Calculated properties

Ga$_2$Ag$_2$Se$_3$Te [No. 5], Ge-for-Ga substitution (Ge$_{\mathrm{Ga}}$), 1/8 substitution by DFT (r2SCAN) → computed widest band gap in the vicinity of the Fermi level 0.379 eV, computed ε(lowest unoccupied) − ε(highest occupied) 0.000 eV
TaZrTiSe$_6$, ultrathin sheet by DFT (PBEsol) → computed ε(lowest unoccupied) − ε(highest occupied) 0.000 eV
WTi$_2$B$_2$(100) [No. 127], 12.0 Å thick by hybrid DFT (HSE06) → electronic DOS in a window of about ±0.2 eV centered on the Fermi energy 0.362 states/eV per atom
CuAsSe$_2$ [No. 33] by DFT (r2SCAN) (remark: doubtful: the gap is so narrow that the bands may be inverted) → directionally averaged hole effective mass (harmonic mean) 0.724 m₀
Pt$_3$Mo$_7$W$_2$ [No. 6], Hf-for-W substitution (Hf$_{\mathrm{W}}$) (site 2 of 2), 1/4 substitution by DFT (PBEsol) → electronic DOS in a window of about ±0.4 eV centered on the Fermi energy 0.862 states/eV per atom
Ga$_4$Pd$_2$RhBa [No. 166] by vdW-DF-cx → electronic DOS in a window of about ±0.2 eV centered on the Fermi energy 0.472 states/eV per atom
AlIn$_2$BAs$_4$ [No. 38], Ga-for-B substitution (Ga$_{\mathrm{B}}$), 1/4 substitution by HSEsol → computed widest band gap in the vicinity of the Fermi level 0.387 eV, computed ε(lowest unoccupied) − ε(highest occupied) 0.387 eV
PdV(100) [No. 129], 13.8 Å thick by DFT (PBEsol) → work function φ 4.31 eV